We ran r2SCAN+rVV10 on Ta(O2)F5 [Imm2] and found that its conduction-band density-of-states effective mass is 45 m_0, its conduction band effective density of states Nc at room temperature is 7.6e+21 cm^-3, its energy of the next same-spin conduction band above the lowest conduction band is 0.01 eV and its spacing between the uppermost valence band and the next one of like spin is 0.00 eV.
When orthorhombic In₄Ba₅Te₄S₇ [No. 44] is calculated with r2SCAN+rVV10, the conduction-band density-of-states effective mass is 0.27 m_0, the conduction band effective density of states Nc at room temperature is 3.5e+18 cm^-3, the energy separation to the next conduction band is 0.15 eV, the hole effective mass is 0.97 m_0, the valence-band density-of-states effective mass is 1.5 m_0 and the effective density of states in the valence band at room temperature is 4.7e+19 cm^-3.
We ran r2SCAN+rVV10 on monoclinic Al₂Te₃ [No. 9] and found that its conduction-band density-of-states effective mass is 3.2 m_0, its conduction band effective density of states Nc at room temperature is 1.4e+20 cm^-3, its energy separation to the next conduction band is 0.03 eV, its hole effective mass is 0.90 m_0, its valence-band density-of-states effective mass is 1.9 m_0 and its effective density of states in the valence band at room temperature is 6.7e+19 cm^-3.
We ran r2SCAN+rVV10 on Ba3FeUSe6 [R-3c] and found that its conduction-band density-of-states effective mass is 3.4 m_0, its conduction band effective density of states Nc at room temperature is 1.6e+20 cm^-3, its energy of the next same-spin conduction band above the lowest conduction band is 0.00 eV, its hole effective mass is 28 m_0, its valence-band density-of-states effective mass is 11 m_0 and its effective density of states in the valence band at room temperature is 8.9e+20 cm^-3.
We ran r2SCAN on monoclinic HgLa₂O₄ [No. 12] and found that its conduction-band density-of-states effective mass is 1.5 m_0, its conduction band effective density of states Nc at room temperature is 4.7e+19 cm^-3, its energy separation to the next conduction band is 1.19 eV, its hole effective mass is 5.8 m_0, its valence-band density-of-states effective mass is 11 m_0 and its effective density of states in the valence band at room temperature is 9.1e+20 cm^-3.
When Nb9O21(PO4) [C2] is calculated with r2SCAN, the conduction-band density-of-states effective mass is 4.1 m_0, the conduction band effective density of states Nc at room temperature is 2e+20 cm^-3, the energy separation to the next conduction band is 0.00 eV, the hole effective mass is 3.5 m_0, the valence-band density-of-states effective mass is 4.3 m_0 and the effective density of states in the valence band at room temperature is 2.2e+20 cm^-3.
When AgH3F4 [R-3c] is calculated with r2SCAN, the conduction-band density-of-states effective mass is 0.57 m_0, the conduction band effective density of states Nc at room temperature is 1.1e+19 cm^-3, the energy separation to the next conduction band is 3.44 eV, the hole effective mass is 5.7 m_0, the valence-band density-of-states effective mass is 19 m_0 and the effective density of states in the valence band at room temperature is 2.1e+21 cm^-3.
We ran r2SCAN on tetragonal Bi₄Ni₄Hf₃ [No. 121] and found that its conduction-band density-of-states effective mass is 0.40 m_0, its conduction band effective density of states Nc at room temperature is 6.4e+18 cm^-3, its energy separation to the next conduction band is 0.09 eV, its hole effective mass is 0.65 m_0, its valence-band density-of-states effective mass is 2.0 m_0 and its effective density of states in the valence band at room temperature is 7.1e+19 cm^-3.
We ran r2SCAN on clinopyroxene MgCaSi₂O₆ and found that its conduction-band density-of-states effective mass is 0.46 m_0, its conduction band effective density of states Nc at room temperature is 7.8e+18 cm^-3, its energy separation to the next conduction band is 1.63 eV, its hole effective mass is 3.7 m_0, its valence-band density-of-states effective mass is 5.8 m_0 and its effective density of states in the valence band at room temperature is 3.5e+20 cm^-3.
When rhombohedral Mo₂Ba₃O₉ [No. 167] is calculated with r2SCAN, the conduction-band density-of-states effective mass is 11 m_0, the conduction band effective density of states Nc at room temperature is 9.2e+20 cm^-3, the energy separation to the next conduction band is 0.00 eV, the hole effective mass is 6.7 m_0, the valence-band density-of-states effective mass is 6.2 m_0 and the effective density of states in the valence band at room temperature is 3.9e+20 cm^-3.
When orthorhombic CuAg₂RbSe₂ [No. 58] is calculated with r2SCAN+rVV10, the conduction-band density-of-states effective mass is 3.1 m_0, the conduction band effective density of states Nc at room temperature is 1.4e+20 cm^-3, the energy separation to the next conduction band is 0.00 eV, the hole effective mass is 0.71 m_0, the valence-band density-of-states effective mass is 1.3 m_0 and the effective density of states in the valence band at room temperature is 3.8e+19 cm^-3.
When triclinic C₂₂H₃₆CdN₆O₁₀S₄ [No. 2] is calculated with r2SCAN+rVV10, the conduction-band density-of-states effective mass is 4.2 m_0, the conduction band effective density of states Nc at room temperature is 2.2e+20 cm^-3, the energy separation to the next conduction band is 0.11 eV, the hole effective mass is 8.2 m_0, the valence-band density-of-states effective mass is 6.5 m_0 and the effective density of states in the valence band at room temperature is 4.2e+20 cm^-3.